{"compound": "bare (110) face of tungsten", "system": "reaction Ta(NtBu)(NMe2)3 → C10H26N4Ta* + H* (by C-H scission; Ta(NtBu)(NMe2)3 = (tert-butylimido)tris(dimethylamido)tantalum) at a full inhibitor layer of aniline (bound by aniline → C6H6N* + ½ H2; 2.7 per nm²), less one molecule per cell,, cell footprint 1.48 nm², gas pressure set to 10 Pa", "method": "transition-state theory on rev-vdW-DF2//r2SCAN+rVV10", "remark": "not checked against measurements; assumes that the H is carried off; its electronic state is in doubt; with estimated vibrations", "lg(r_net / s⁻¹) per site, competing pathways excluded, T = 150 °C": -1.2, "lg(r_net / s⁻¹) per site, competing pathways excluded, T = 250 °C": -2.3, "lg(r_net / s⁻¹) per site, competing pathways excluded, T = 350 °C": -3.0}
{"compound": "bare (100) face of TiN", "system": "reaction Ru(tmm)(CO)3 → Ru(tmm)(CO)2* + CO* (Ru(tmm)(CO)3 = tricarbonyl(trimethylenemethane)ruthenium) at a full inhibitor layer of p-toluidine (bound by toluidine → C7H8N* + ½ H2; 5.6 per nm²), less one molecule per cell,, cell footprint 1.78 nm², gas pressure set to 10 Pa", "method": "transition-state theory on optB88-vdW//r2SCAN+rVV10", "remark": "not checked against measurements; from a constrained structure, not a true saddle; its electronic state is in doubt; the final products' energy is unknown; with estimated vibrations", "lg(r_net / s⁻¹) per site, competing pathways excluded, T = 150 °C": -54.8, "lg(r_net / s⁻¹) per site, competing pathways excluded, T = 250 °C": -44.8, "lg(r_net / s⁻¹) per site, competing pathways excluded, T = 350 °C": -38.0}
{"compound": "bare (0001) face of ruthenium", "system": "reaction CoCp(CO)2 → Co(C5H5)(CO)* + CO* (CoCp(CO)2 = dicarbonyl(cyclopentadienyl)cobalt) at a full inhibitor layer of acetic acid (bound by AcOH → C2H3O2* + ½ H2; 7.6 per nm²), cell footprint 1.57 nm², gas pressure set to 10 Pa", "method": "transition-state theory on r2SCAN+rVV10", "remark": "not checked against measurements; from a constrained structure, not a true saddle; its electronic state is in doubt; the final products' energy is unknown; the inhibitors move aside, over an unknown barrier; with estimated vibrations", "lg(r_net / s⁻¹) per site, competing pathways excluded, T = 150 °C": -72.6, "lg(r_net / s⁻¹) per site, competing pathways excluded, T = 250 °C": -59.0, "lg(r_net / s⁻¹) per site, competing pathways excluded, T = 350 °C": -49.8}
{"compound": "OH-terminated amorphous HfO2 (6.7 OH nm⁻²)", "system": "reaction [C6H6N]* + ZrCl4 → Cl* + [C6H6N]ZrCl3 at a full inhibitor layer of aniline (bound by aniline + OH* → C6H6N* + H2O; 4.2 per nm²), 1.19 nm² surface unit cell", "method": "rev-vdW-DF2//r2SCAN+rVV10", "remark": "not checked against measurements; one patch of a glass that a learned potential made", "ΔETS (vs. separated reactants) [eV]": 0.79, "surface reaction barrier starting from the adsorbed state [eV]": 1.27, "reaction energy with the products still adsorbed, referenced to the separated reactants [eV]": -0.74, "ΔE_rxn (separated reactants → separated products) [eV]": 0.04}
{"compound": "bare (100) face of copper", "system": "reaction HfCp(NMe2)3 → Hf(NMe2)3* + C5H5* (HfCp(NMe2)3 = (cyclopentadienyl)tris(dimethylamido)hafnium), 1.01 nm² surface unit cell", "method": "optB88-vdW//r2SCAN+rVV10", "remark": "r2SCAN+rVV10 missed its lab check on barriers; a higher saddle may lie on the way", "ΔETS (vs. separated reactants) [eV]": -0.56}
{"compound": "Cl-covered α-cristobalite SiO2(101) (Cl coverage 4.9 nm⁻²)", "system": "reaction MoCl5 → MoCl4* + Cl* (opening one of the surface's Si-O bonds), 1.63 nm² surface unit cell", "method": "HSE06-D3(BJ)//r2SCAN+rVV10", "remark": "not checked against measurements", "reaction energy with the products still adsorbed, referenced to the separated reactants [eV]": 1.23}